DFT results

MACE-MPA-0 (machine-learned potential) run on Nb4CuGaC2 (P-6m2) (remark: without LO-TO splitting) finished: highest zone-center phonon frequency = 515 cm⁻¹
DFT (PBEsol) run on cubic InRhZnZr (F4̄3m) (remark: without LO-TO splitting) finished: highest zone-center phonon frequency = 197 cm⁻¹
DFT (PBEsol) run on Nb2WMo4 (Fmm2) (remark: without LO-TO splitting) finished: highest zone-center phonon frequency = 262 cm⁻¹
SevenNet-l3i5 (machine-learned potential) run on orthorhombic AgW₅ (Cmmm) (remark: without LO-TO splitting) finished: highest zone-center phonon frequency = 196 cm⁻¹